Calculated properties

According to harmonic transition-state theory on r2SCAN+rVV10//rev-vdW-DF2, the reaction TiBr2* → TiBr* + Br* on Si-terminated C54-TiSi2(111) (remark: the same calculation in rev-vdW-DF2 missed its lab check on barriers) has a log10 of the forward rate constant in s⁻¹ (200 °C) of 8.2, a log10 of the forward rate constant in s⁻¹ (300 °C) of 8.9, a log10 of the forward rate constant in s⁻¹ (400 °C) of 9.4 and a log10 of the backward rate constant in s⁻¹ (300 °C, per site at unit coverages) of 10.5. At the r2SCAN ΔSCF on r2SCAN+rVV10 geometries level, a surface Ir atom (bonded to H and 9 Ir; 1.2 Å below the adsorbate-free surface's top heavy atom) beside the adsorbed product of the step Pt(MeCp)Me3 → C9H15Pt* + H* (Pt(MeCp)Me3 dissociates at a C-H bond of the ring's methyl) on Ir(111), with a quarter layer of O in fcc hollows (2×2) (coverage 0.98 per nm²) (remark: its lab check passed, but had no case like this; the product may have lower forms) shows a core-level Ir 4f7/2 binding energy (from the Fermi level, calibrated to one measured line) of 60.43 eV, a core-level Ir 4f7/2 binding-energy shift (relative to the substrate's own line) of -0.38 eV, an initial-state part of the Ir 4f7/2 shift (relative to the substrate's own line) of -0.57 eV and a final-state (screening) part of the Ir 4f7/2 shift (relative to the substrate's own line) of 0.19 eV.